Calculated properties

the 180° domain wall on (010) in polar orthorhombic (Pca21) ZrO2, with the tetragonal pattern reversed and the polar layers in register, which is locally Pbca, at -3% biaxial strain across the polar axis; r2SCAN+rVV10 (remark: not checked against measurements); calculated band gap (with the walls, on the supercell's k-mesh): 4.27 eV; valence band edge relative to a single domain's: 0.00 eV
the second transition state in the aqueous cleavage of the Si-Br bond of Si(SiH3)3-Br (a cluster model of silicon after a halogen's etch) by acid hydrolysis with H3O⁺, 4 further explicit waters, etchant at 1 mol/L, associative path; at this point: Si-Br breaks and H transfer; ωB97M-V/SMD//B3LYP-D4; Si-Br Wiberg bond order (bond to the leaving group): 0.19; intrinsic atomic orbital charge on the central Si: 0.38 e; intrinsic atomic orbital charge on the leaving Br: -0.67 e
amorphous indium gallium zinc oxide with an atomic ratio of In:Ga:Zn = 1:2:1, Zn atom (bonded to 4 O at 1.96 to 2.17 Å), defect-free, quenched sample 5; r2SCAN with semicore states (remark: such values missed their lab check; a learned potential made the glass); quadrupole coupling C_Q of ⁶⁷Zn: -21.9 MHz
w-Al0.86Sc0.14N(0001) capacitor (Al(111) electrodes, shorted, V = 0), 8 cation planes thick, ordered alloy with zigzag chains of the rarer cation, fcc Al strained to fit the film, abrupt single-domain model; LDA on r2SCAN+rVV10 geometries (remark: the same calculation in r2SCAN+rVV10 missed its lab check; an electrode reconstructed; includes any change in the interface's bonding); change in the electron barrier on polarization switching (pointing away from the electrode minus toward it): -0.21 eV
gaseous Rh(acac)(C4H6), name: (acetylacetonato)(butadiene)rhodium; G0W0@ωB97X-D3(BJ)//ωB97X-D3(BJ) (remark: not checked against measurements); binding energy of occupied level 25 (counted from the highest, with levels of like energy grouped): 22.4 eV; binding energy of occupied level 26 (counted from the highest, with levels of like energy grouped): 23.1 eV; binding energy of occupied level 27 (counted from the highest, with levels of like energy grouped): 23.7 eV; binding energy of occupied level 28 (counted from the highest, with levels of like energy grouped): 24.4 eV; binding energy of occupied level 29 (counted from the highest, with levels of like energy grouped): 25.8 eV; binding energy of occupied level 30 (counted from the highest, with levels of like energy grouped): 31.1 eV
interstitial molecular O2 in amorphous In-Ga-Zn-O with In:Ga:Zn of 3:1:2, at a site beside a void where it rests at charge 0 as a triplet O2 molecule, with O bonded to Zn at 2.27 Å, and O bonded to Zn at 2.13 Å, Fermi level at the conduction band minimum, against O2 gas; DFT (r2SCAN) (remark: a learned potential made the glass; not checked against measurements, and a related check on crystals missed; without dispersion; one site in one model; includes a lasting rearrangement of the glass); formation energy (charge -1): 0.20 eV
aqueous conversion of [Te(PO4)(OH)5]²⁻ (octahedral, singlet, ligand bound by 1 phosphoryl O) to [TeO(HPO4)(OH)4]²⁻ (octahedral, singlet, ligand bound by 1 phosphoryl O, protonated at phosphoryl O), balanced by liquid water; ligand, in any protonation state: phosphate; ωB97M-V/SMD//B3LYP-D4 with 12 explicit outer waters and a learned potential's vibrations (remark: not checked against measurements; unsure by about 10 kJ/mol); standard Gibbs energy change at 25 °C: 15.0 kJ/mol
cation-codoped polar orthorhombic ZrO2 containing Si (3.12% of cation sites) and Ce (3.12% of cation sites), stress-free, one quasi-random Zr30SiCeO64 cell, single domain, axis 1 the long one and 3 along the polarization as counted from fluorite; DFT (PBEsol) (remark: not checked against measurements; uncertain, as one strain is very soft); piezoelectric constant d33: -2.8 pm/V; piezoelectric constant d31: -3.3 pm/V; piezoelectric constant d32: -3.0 pm/V; piezoelectric constant d15: -4.3 pm/V; piezoelectric constant d24: 13.1 pm/V
α-cristobalite SiO2(101) with 4.9 single silanols per nm², band of the symmetric C-H stretch of CH2 bonded to C and Zn (one mode per cell) at the reacting site after the step Hf-O-H* + ZnEt2 → Hf-O-ZnEt* + C2H6 (earlier: HfCl4 binds at O-H and loses Cl as HCl, then H2O replaces the grafted group's Cl with OH, releasing HCl (three times)), 1.6 nm² cell; DFT (PBEsol) (remark: not checked against measurements; another conformer than in r2SCAN+rVV10; the product may have lower forms); infrared intensity (per cell, field normal to the surface): 11 km/mol
H3PO4 attack on SiF3-OH in water with cleavage of the Si-O bond, 3 further explicit waters, etchant at 1 mol/L, associative path; ωB97M-V/SMD//B3LYP-D4 (remark: this method missed its lab check; rough, as its top isn't a saddle); gas-phase electronic part of the Gibbs energy barrier at 25 °C: -68.6 kJ/mol; continuum solvation part of the Gibbs energy barrier at 25 °C: 47.6 kJ/mol; zero-point part of the Gibbs energy barrier at 25 °C: 7.7 kJ/mol; thermal enthalpy part of the Gibbs energy barrier at 25 °C: -1.7 kJ/mol; entropic (-TΔS) part of the Gibbs energy barrier at 25 °C: 57.0 kJ/mol
non-crystalline HfO2 on top of a single WS2 monolayer, O atom (bonded to 4 Hf at 2.09 to 2.69 Å; 2.7 Å from the defect's centre; 3.4 Å into the amorphous HfO2 from the interface) at an O dangling bond (backed by one Hf) (charge -1; 2.0 Å into the amorphous HfO2 from the interface) in a stack; HSE06 ΔSCF on HSE06+D3(BJ) geometries (remark: atoms' shifts narrowly missed their lab check; one small model of the interface); core-level O 1s binding-energy shift (relative to the mean line inside the amorphous HfO2 without the defect): -0.57 eV
a-In-Zn-O (cation ratio In:Zn = 1:2), Zn atom (bonded to 5 O; 3.55 Å from the defect) at interstitial H (charge -1; as a hydroxyl; nearest metals Zn at 2.2 Å, Zn at 2.4 Å, Zn at 2.5 Å, Zn at 2.5 Å and Zn at 2.6 Å); HSE06 on r2SCAN geometries (remark: such values missed their lab check; a learned potential made the glass; it may ionize in a larger cell; metals trap two of the electrons, and in HSE06 such forms are almost never as stable as charge +1; includes a lasting rearrangement of the glass); quadrupole coupling C_Q of ⁶⁷Zn: 17.9 MHz